Simulation summary

## O2 on α-cristobalite SiO2(101) with 4.9 Si-CH3/nm², coverage 0.61 per nm², intact
HSE06-D3//r²SCAN+rVV10 results
remark: not checked against measurements; at best metastable, as a reacted form is lower in r2SCAN+rVV10
adsorption energy (negative if bound): -0.07 eV